| Formula | Space group | System | Method | Remark | Result | expt. |
|---|---|---|---|---|---|---|
| hexagonal PtS2 (platinum(IV) sulfide) | No. 186 | lattice fixed to that of PbS2 | GW (G0W0@HSE06) | - | computed bandgap energy 1.77 eV | unstrained PtS2 (P-3m1): band gap = 0.95 eV (layer-type structure) |
| K2SiS3 | C2/m | - | DFT (PBEsol) | - | volume 26.7 Å3/atom | - |
| tetragonal FeCoIn | No. 107 | - | DFT (r2SCAN) | - | DOS near EF (about ±0.2 eV) 0.594 states/eV per atom; Fermi velocity averaged over the Fermi surface 4.421 10⁵ m/s; spin polarization near EF -57.82 %; arithmetic mean of the Voigt and Reuss shear moduli 58.41 GPa; polycrystalline Young's modulus (Hill) 151.6 GPa; elastic constant C11 177.8 GPa | - |
| cubic MnPtCuAl | No. 216 | two-up, two-down spin sequence | DFT (r2SCAN) | doubtful | energy difference ΔE with respect to the FM-initialised solution 65.09 meV per Mn atom | - |
| monoclinic ordered GaScSe1.5Te1.5 | No. 10 | - | rVV10 | - | bulk modulus B0 33 GPa | - |
| rhombohedral BaCaAsBr | No. 166 | - | DFT (r2SCAN) | - | volume 35.0 Å3/atom | - |
| monoclinic Pd8SbP2 | No. 12 | - | hybrid DFT (HSE06) | - | DOS near EF (about ±0.4 eV) 0.287 states/eV per atom | - |
| monoclinic Ge2H12B2N2 | No. 14 | - | hybrid DFT (HSE06) | - | computed lowest direct band-gap energy E_dir 5.104 eV | - |
| Si2H2Cl4 | P21/c | - | GW (G0W0@r2SCAN) | - | computed bandgap energy 7.40 eV | - |
| tetragonal Ca4Cu8PbGeAs6 | No. 121 | - | DFT (r2SCAN) | - | DOS near EF (about ±0.4 eV) 0.265 states/eV per atom | - |
| orthorhombic C2N2Se | No. 64 | at a pressure of 2 GPa | HISS | - | computed lowest direct band-gap energy E_dir 5.103 eV | - |
| tetragonal HoPo (holmium polonide) | No. 139 | - | PBEsol+SOC | - | magnetic moment 0.00 μB/atom | - |
| cubic PtZn7 | No. 225 | +0.5% (110) biaxial strain | DFT (PBEsol) | - | DOS near EF (about ±0.2 eV) 0.231 states/eV per atom | - |
| Si2Te3 | P-31m | - | hybrid DFT (HSE06) | - | DOS near EF (about ±0.2 eV) 0.317 states/eV per atom | - |
| cubic SrPd5 | No. 216 | - | hybrid DFT (HSE06) | - | Poisson's ratio νH in the Hill approximation 0.361; vL (polycrystal) 4.026 km/s; transverse wave speed cT in a polycrystalline solid 1.878 km/s; elastic Debye temperature θD 239.8 K | - |
| tetragonal CsNbO3 (caesium niobate) | No. 99 | - | SCAN+rVV10 | - | computed bandgap energy 2.05 eV | - |